{"compound": "La6TaO12", "space_group": "R-3", "method": "TM", "computed VBM–CBM gap [eV]": 0.00}